Calculated properties

With r2SCAN meta-GGA, we obtain for Ge4STe3 in C2/m, no. 12 a mass per unit volume of 5.904 g/cm^3, a mean nearest-neighbour (NN) spacing of 2.858 Å, a cell length a of 13.68 Å, a cell length b of 4.131 Å, a lattice constant c of 7.121 Å and a β angle of the conventional unit cell of 99.72 deg.

With r2SCAN meta-GGA, we obtain for RhIr3Cr4 in I4/mmm, no. 139 a mass per unit volume of 14.38 g/cm^3, a mean nearest-neighbour (NN) spacing of 2.617 Å, a cell length a of 5.293 Å, a lattice constant c of 7.317 Å, an average distance between Rh and its 12 nearest neighbours of 2.627 Å and an average distance between Ir and its 12 nearest neighbours of 2.627 Å.

With r2SCAN meta-GGA, we obtain for Mo2Ru3Nb4 in P-3m1, no. 164 a mass per unit volume of 10.02 g/cm^3, a mean nearest-neighbour (NN) spacing of 2.668 Å, a cell length a of 4.487 Å, a lattice constant c of 8.242 Å and an average distance from the Ru site to its first coordination shell of 2.893 Å.

Calculations on VTiHf2N in P4/mmm, no. 123 with DFT (PBEsol) yield a mass per unit volume of 10.08 g/cm^3, a mean nearest-neighbour (NN) spacing of 2.275 Å, a cell length a of 4.396 Å, a lattice constant c of 4.006 Å and a mean distance d_avg of the 12 nearest atoms from the V site of 3.019 Å.

Calculations on GaAlPBi in P3m1 with r2SCAN meta-GGA yield a mass per unit volume of 5.448 g/cm^3, a mean nearest-neighbour (NN) spacing of 2.470 Å, a cell length a of 4.145 Å, a lattice constant c of 6.895 Å and a mean distance d_avg of the 4 nearest atoms from the Bi site of 2.667 Å.

With r2SCAN meta-GGA, we obtain for GaIn3Te6 in R3, no. 146 a mass per unit volume of 6.212 g/cm^3, a mean nearest-neighbour (NN) spacing of 2.868 Å, a cell length a of 7.394 Å, a lattice constant c of 19.98 Å and a mean distance d_avg of the 4 nearest atoms from the Te site of 2.961 Å.

Calculations on Ru2V in Immm, no. 71 with r2SCAN meta-GGA yield a mass per unit volume of 10.38 g/cm^3, a mean nearest-neighbour (NN) spacing of 2.645 Å, a cell length a of 2.708 Å, a cell length b of 3.679 Å, a lattice constant c of 8.127 Å and a mean distance d_avg of the 12 nearest atoms from the Ru site of 2.675 Å.

With r2SCAN meta-GGA, we obtain for GaYSc2N4 in C2/m, no. 12 a mass per unit volume of 5.350 g/cm^3, a mean nearest-neighbour (NN) spacing of 2.219 Å, a cell length a of 10.66 Å, a cell length b of 3.210 Å, a lattice constant c of 5.590 Å and a β angle of the conventional unit cell of 98.76 deg.